Calculated properties

Q: What does DD-r²SCAN give for a Cl-on-O substitution in baddeleyite (zirconium oxide) (on the O site with 3 Zr neighbours at a mean 2.09 Å, net spin 1 μB at charge +2 and 0 μB at charge +1) (remark: one charge is never the lowest (negative U); the host also self-traps holes; such values missed their lab check)?
A: The E_abs for hole photoemission to the valence band from q = +2 (vertical) is 2.23 eV.